| Compound | Case | Functional | Remark | Transition-state energy relative to the separately adsorbed reactants [eV] |
|---|---|---|---|---|
| OCHC(O)O* + O* → OC(O)CO* + OH* on Cu(111) | - | RPBE//rev-vdW-DF2 | - | 0.85 |
| reaction Co(Me-amd)2* + H* → Co(Me-amd)* + HMe-amd* on Al/Co-terminated CoAl(110) | HMe-amd: N,N'-dimethylacetamidine, Me-amd: N,N'-dimethylacetamidinate | RPBE//rev-vdW-DF2 | the saddle has no imaginary mode on a rigid slab; the program warned about an electronic state; the saddle is only one stage's, and another may be higher; DFT didn't follow the whole path | 1.56 |
| surface reaction Al(CH3)3* + TiF4* → Al(CH3)3F* + TiF3* on the Al-terminated γ-TiAl(110) surface | - | optB88-vdW//rev-vdW-DF2 | the same calculation in rev-vdW-DF2 missed its lab check; a much lower path may exist; only an estimate, as no saddle converged; further bonds break past the saddle | 1.68 |
| elementary step Al(N(CH3)2)2* + RuCl2(CO)3* → Al(N(CH3)2)2Cl* + RuCl(CO)3* over RuAl(100) with Al termination | - | RPBE//rev-vdW-DF2 | close to its periodic image, so may depend on the cell's size; a lower path, on which other bonds change too, may exist; a lower minimum lies just before the saddle | 0.46 |
| surface reaction IrH(CO)3(ads) + H(ads) → Ir(CO)3(ads) + H2(ads) on Al/Ir-terminated IrAl(110) | - | rev-vdW-DF2 | this method missed its lab check; only an estimate, as no saddle converged | 1.19 |
| reaction Ti(CH3)Cl3* + Si* → Ti(CH3)Cl2* + SiCl* on Si-terminated C49-TiSi2(021) (axes a < c < b) | - | r2SCAN+rVV10//rev-vdW-DF2 | the same calculation in rev-vdW-DF2 missed its lab check | 0.46 |
| CH2C(O)O* + O* → CHC(O)O* + OH* on Rh(111) | - | rev-vdW-DF2 | this method missed its lab check | 1.69 |
| reaction Rh(Me-amd)(CO)2* + H* → Rh(CO)2* + HMe-amd* on Al/Rh-terminated RhAl(110) | HMe-amd: N,N'-dimethylacetamidine, Me-amd: N,N'-dimethylacetamidinate | RPBE//rev-vdW-DF2 | the saddle is only one stage's, and another may be higher; DFT didn't follow the whole path | 1.06 |
| the reaction SiCl* + H* → HCl* + Si* on Mo(321) | - | RPBE//rev-vdW-DF2 | the barrier may be far too high, as the path may not begin at the reactant's lowest pose; probably too high; only an estimate, as no saddle converged; the top lies below the separated reactants or products | 1.45 |
| reaction Ti(N(CH3)2)3(Cp)* + H* → Ti(N(CH3)2)3* + CpH* on N/Ti-terminated TiN(100) | - | rev-vdW-DF2 | this method missed its lab check; the path may rise further; a lower path, on which other bonds change too, may exist; only an estimate, as no saddle converged | 1.78 |
| Pt(CH3)2* + H* → Pt(CH3)* + CH4* on Pt(111) | - | optB88-vdW//rev-vdW-DF2 | the same calculation in rev-vdW-DF2 missed its lab check | 0.84 |
| reaction of surface-bound HfCl2 with one hydrogen adatom to yield HfCl and HCl, both adsorbed, on the Si-terminated (210) face of HfSi (b axis shortest, a axis longest) | - | optB88-vdW//rev-vdW-DF2 | the same calculation in rev-vdW-DF2 missed its lab check; freeing the products takes more than this barrier; the saddle is mainly another motion than the bond's breaking; a reactant or product has no intact minimum | 2.76 |
| the reaction MoNF* + H* → MoN* + HF* on Mo/N-terminated β-Mo2N(001) | - | r2SCAN+rVV10//rev-vdW-DF2 | the same calculation in rev-vdW-DF2 missed its lab check; the saddle is only one stage's, and another may be higher; DFT didn't follow the whole path | 2.31 |
| elementary step acac* + NH3* -> Hacac* + NH2* on the Ir(211) surface | Hacac: acetylacetone (enol), acac: acetylacetonate | r2SCAN+rVV10//rev-vdW-DF2 | the same calculation in rev-vdW-DF2 missed its lab check; the barrier may be too low, as DFT didn't follow the whole path | 1.14 |
| the reaction CHCHCO* + O* → CCHCO* + OH* on Ni(111) | - | rev-vdW-DF2 | this method missed its lab check | 1.35 |
| Ti(C5H5)Cl3(ad) + AlI2(ad) → Ti(C5H5)Cl2(ad) + AlClI2(ad) on Al3Ti(110) (Al-terminated) | - | optB88-vdW//rev-vdW-DF2 | the same calculation in rev-vdW-DF2 missed its lab check; the program warned about an electronic state; the path may rise further; only an estimate, as no saddle converged | 0.11 |
| N(CH3)2* + O* → CH3NCH2* + OH* on Ru(0001) | - | RPBE//rev-vdW-DF2 | - | 1.44 |
| WF6_ads + BH2_ads → WF5_ads + BH2F_ads over W(110) | - | optB88-vdW//rev-vdW-DF2 | the same calculation in rev-vdW-DF2 missed its lab check; an adsorbed state has a lower form, perhaps behind a barrier; the path may rise further; only an estimate, as no saddle converged; further bonds break past the saddle | 0.36 |
| AlH2* + CuI* → AlH2I* + Cu* on θ-CuAl2(001) (Al termination) | - | RPBE//rev-vdW-DF2 | the surface itself rearranges | 0.61 |
| the reaction Co(EtCp)2* + H* → Co(EtCp)* + EtCpH* on Si-terminated CoSi2(111) | EtCpH: 1-ethylcyclopentadiene | optB88-vdW//rev-vdW-DF2 | the same calculation in rev-vdW-DF2 missed its lab check; the path may rise further; only an estimate, as no saddle converged | 2.19 |
| the reaction NH2* + O* → NH* + OH* on Co/Si-terminated CoSi(100) | - | r2SCAN+rVV10//rev-vdW-DF2 | the same calculation in rev-vdW-DF2 missed its lab check; the energy of spin polarization is rev-vdW-DF2's; the slab's lower magnetic state isn't used | 1.13 |
| CH3CH(CH2)NC(CH3)NCH(CH3)CH3* + O* → CH3CH(CH)NC(CH3)NCH(CH3)CH3* + OH* on Co(0001) | - | r2SCAN+rVV10//rev-vdW-DF2 | the same calculation in rev-vdW-DF2 missed its lab check; its magnetic state may differ from rev-vdW-DF2's | 1.03 |
| the reaction H2O* + O* → 2 OH* on Si-terminated NbSi2(10-12) | - | RPBE//rev-vdW-DF2 | the surface itself rearranges | 0.21 |
| the reaction H2O* + O* → 2 OH* on Si-terminated NiSi2(111) | - | optB88-vdW//rev-vdW-DF2 | the same calculation in rev-vdW-DF2 missed its lab check | 0.01 |